DFT results

We ran GGA-PBEsol on tetragonal Sc4Ga2O in I4/mmm and found that its modulus of rigidity (G) is 52 GPa and its Young's modulus is 131 GPa. We ran r²SCAN on tetragonal DyZrSn in I4/mmm (remark: 4f moments left out) and found that its magnetization M is 0.50 μB/atom. When the (0001) surface of KZn2(BO3)Br2 in R32 is calculated with r²SCAN, the γ_surf is 0.24 J/m². We ran r²SCAN on hexagonal Ir3Zn in P6_3/mmc and found that its modulus of rigidity (G) is 70 GPa and its Young's modulus is 195 GPa.